DFT results

When a defect pair of a F substitutional on O and a Sc substitutional on Mg in periclase (MgO) (charge +1, spin 1/2, about C2v symmetry, nucleus: O with 5 Mg at 2.10 to 2.17 Å and 1 Sc at 2.12 Å, 2.12 Å from the atom with the most spin, mean of 2 alike) is calculated with HSE06 hybrid DFT, the isotropic part of the ¹⁷O hyperfine tensor is 1.69 MHz, the axial component of the ¹⁷O hyperfine tensor, (A∥ − A_iso)/2 is -0.53 MHz, the ¹⁷O quadrupole coupling constant is 0.86 MHz, the η_EFG is 0.56, the Voronoi spin population of the atom is 0.002 electrons and the p contribution to the site's PAW-sphere spin magnetisation is -0.006 electrons. We ran r²SCAN+rVV10 on the ligand transfer F* + Hacac → acac* + HF, which hands acac to a top Al atom (originally bonded to 5 F) on α-AlF3 (11-20) surface (1.39 nm² surface cell) and found that its ZPVE correction to the adsorption energy before reaction is 0.02 eV. When bilayer GaS (parallel, AbbA BccB → AbbA CaaC sliding) (1 GPa pressure applied perpendicular to the layers, first letter is the lowest site, anion sites in capitals) is calculated with r²SCAN+rVV10 (remark: this method missed its lab check), the shear soliton width (Frenkel-Kontorova model) is 3.65 nm. When a Ga atom (bonded to 4 O; 3.63 Å from the defect) at an O vacancy (charge 0; the missing O was bonded to 2 Ga; nearest metals Ga at 1.4 Å, Ga at 1.6 Å, Ga at 2.7 Å, Ga at 3.6 Å and Ga at 3.6 Å) in amorphous Ga2O3 is calculated with r2SCAN meta-GGA (remark: such values missed their lab check; a learned potential made the glass), the C_Q(⁷¹Ga) is -12.1 MHz and the quadrupolar asymmetry is 0.72. When a defect pair of a Cl substitutional on O and a Hf substitutional on Al in α-Al2O3 [R-3c] (charge +1, spin 1/2, about C1 symmetry, nucleus: O with 3 Al at 1.85 to 2.05 Å and 1 Hf at 2.18 Å, 2.18 Å from the atom with the most spin) is calculated with HSE06 hybrid DFT, the oxygen-17 hyperfine interaction tensor eigenvalue closest to zero is -0.27 MHz, the ¹⁷O A-tensor eigenvalue of intermediate magnitude is 0.54 MHz, the oxygen-17 hyperfine interaction tensor eigenvalue farthest from zero is -11.4 MHz and the A_iso^core(¹⁷O) is 1.69 MHz. We ran PBEsol on r²SCAN+rVV10 geometries on a free-standing (001) slab of monoclinic (P21/c) HfO2 with 6 cation layers (2×1 cell, bare, 2 Lu_Hf + 1 V_O per 53 Å² cell, dopants in the second cation layer) (remark: not checked against measurements; includes a move of the O vacancy to the surface) and found that its Lu incorporation energy from bixbyite Lu2O3 with monoclinic HfO2 formed is 0.270 eV per Lu and its dopant-induced shift in the vacuum-level step ΔE_vac (dopant side minus far side) is -1.01 eV. When an O atom (bonded to 2 In and 1 Zn; 2.82 Å from the defect) at an O vacancy (charge +2; the missing O was bonded to 2 In and 2 Zn; nearest metals Zn at 2.4 Å, In at 2.6 Å, Zn at 2.6 Å, In at 2.7 Å and In at 3.3 Å) in amorphous mixed oxide of indium, gallium and zinc in the atomic proportions 5:1:3 is calculated with r2SCAN meta-GGA (remark: such values missed their lab check; a learned potential made the glass; includes a lasting rearrangement of the glass), the ¹⁷O QCC (C_Q) is 6.05 MHz and the quadrupolar asymmetry is 0.32. When monoclinic P21/c ZrO2 with 6.25% cation-site Mg doping and 3.12% of O sites vacant for charge compensation (polar-phase (001) in-plane lattice, ε_∥ = 0%, this phase in its lowest-energy epitaxial orientation, single quasirandom Zr30Mg2O62 supercell) is calculated with r2SCAN meta-GGA (remark: not checked against measurements; the polar phase is strongly distorted), the energy above the polar Pca2_1 film is -44.3 meV per formula unit. We ran PBEsol on HSE06 geometries on Hf on Al's site next to Si on Al's site in wurtzite AlN [P63mc] (charge +1, spin 1/2, about C1 symmetry, nucleus: Si with 4 N at 1.73 to 1.78 Å, part of the defect, 3.25 Å from the atom with the most spin) (remark: sensitive to the k-mesh; the isotropic part lacks core polarization) and found that its ²⁹Si Fermi contact term is -92.3 MHz and its anisotropic ²⁹Si hyperfine constant b (A∥ = a + 2b) is -2.42 MHz. We ran LAK on r²SCAN geometries on an O atom (bonded to 2 In and 1 Ga at 1.85 to 2.15 Å) in amorphous ternary oxide containing indium and gallium in a mole ratio of 2 to 1 (pristine, quenched model 5) (remark: such values missed their lab check; a learned potential made the glass) and found that its ¹⁷O QCC (C_Q) is 5.49 MHz. When an O atom (of a hydroxyl; neighbours Ga at 1.98 Å (which has 5 O), Zn at 1.98 Å (4 O), Zn at 2.00 Å (4 O); H at 1.019 Å; 1.02 Å from the defect) at interstitial H (charge +1; as a hydroxyl; nearest metals Zn at 2.3 Å, Ga at 2.3 Å, Zn at 2.4 Å, Ga at 2.6 Å and Ga at 2.6 Å) in amorphous ternary oxide containing gallium and zinc in a mole ratio of 1 to 1 is calculated with LAK ΔSCF on r²SCAN geometries (remark: a learned potential made the glass; without the cell's charged background, about 0.2 eV higher per unit of positive charge), the O 1s chemical shift in binding energy, referenced to the average of all O sites in the defect-free film is 1.11 eV. We ran r2SCAN meta-GGA on In_Al near the a-Al2O3/a-InGa3Zn2O8 interface (5.2 Å into the amorphous Al2O3 from interface 1, at a site bonded to 6 O, Fermi level at the VBM of amorphous InGa3Zn2O8, against tetragonal In and fcc Al) (remark: one site in one model; not checked against measurements) and found that its formation energy of the defect with charge q = +1 is 4.45 eV and its formation energy of the defect with charge q = 0 is 4.74 eV. We ran ωB97M-V/SMD//B3LYP-D4 on hydrolytic cleavage of the silicon–oxygen bond of the SiO2 model compound Si(OSiH3)(OH)2-OSiH3 by H2O in an aqueous medium (2 additional explicit water molecules, pure water, associative mechanism) (remark: this method missed its lab check) and found that its Gibbs energy of activation at 25 °C taken as the largest increase from the reactants or any preceding minimum is 90.6 kJ/mol and its common logarithm of the transition-state theory (TST) rate per bond per second in pure water at 25 °C is -3.1. When an ordered monolayer of the phosphonic acid C6H2F5O3P (R-PO(OH)2 → RPO3H* + ½ H2, R = pentafluorophenyl) on clean copper (100) surface (surface density 3.16 molecules per nm², 2 in each cell) is calculated with optB88-vdW on rev-vdW-DF2 geometries (remark: this kind of calculation missed its lab check; such changes were mostly too negative; noisy by about 0.05 eV), the Φ_coated − Φ_uncoated is -0.03 eV. We ran HSE06+D3(BJ)//r²SCAN+rVV10 on molybdenum cluster (n = 6) on a bare monoclinic-phase ZrO2(-111) substrate (most stable configuration found, no reaction with the surface) (remark: the same calculation in r2SCAN+rVV10 missed its lab check) and found that its average binding energy per atom of the supported cluster, free-atom reference (positive = bound) is 3.59 eV and its reaction energy for dissociation into adsorbed fragments of 4 and 2 atoms is 2.65 eV. We ran LAK on r²SCAN geometries on an O atom (bonded to 1 In and 2 Ga; 3.35 Å from the defect) at interstitial H (charge +1; as a hydroxyl; nearest metals Ga at 2.4 Å, In at 2.8 Å, Ga at 2.8 Å, In at 3.0 Å and Ga at 3.1 Å) in amorphous ternary oxide containing indium and gallium in a mole ratio of 1 to 2 (remark: such values missed their lab check; a learned potential made the glass) and found that its ¹⁷O QCC (C_Q) is 4.71 MHz.